DFT results

At the DD-r2SCAN level, N on O's site next to interstitial H in monoclinic HfO2 in P21/c (on the O site with 3 Hf neighbours at a mean 2.08 Å, net spin 1 μB at charge +1 and 0 μB at charge 0) (remark: one charge is never the lowest (negative U)) shows a ΔQ (+1/0) of 2.92 amu^½ Å and a maximum atomic displacement between charge states +1 and 0 of 0.24 Å.
According to DD-r2SCAN, C_N in β-Si3N4 (N site in a shell of 3 Si, mean radius 1.73 Å, charge states 0 and -1 with net moments of 1 μB and 0 μB respectively, the -1 state being metastable) has a ΔQ (0/-1) of 0.97 amu^½ Å and a maximum atomic displacement between charge states 0 and -1 of 0.10 Å.
According to DFT-r2SCAN, W_i in GaN (total spin moment of 0 μB in the +6 charge state and 1 μB in the +5 charge state, with a metastable structure in the +5 charge state) (remark: the same atoms are lower as another defect; an unsure charge correction; one charge would lose its carrier to a band) has a ΔQ (+6/+5) of 2.79 amu^½ Å and a maximum atomic displacement between charge states +6 and +5 of 0.16 Å.
At the DFT-HSE06 level, Hg_Si in low quartz (SiO2) (total spin moment of 0 μB in the 0 charge state and 1 μB in the -1 charge state, with a metastable structure in the -1 charge state) shows a ΔQ (0/-1) of 16.00 amu^½ Å and a maximum atomic displacement between charge states 0 and -1 of 1.51 Å.
According to HISS, interstitial Au in diamond cubic Si in Fd-3m (net spin 1 μB at charge 0 and 0 μB at charge -1, in a metastable form at charge 0) (remark: one charge is never the lowest (negative U)) has a ΔQ (0/-1) of 23.58 amu^½ Å and a maximum atomic displacement between charge states 0 and -1 of 1.58 Å.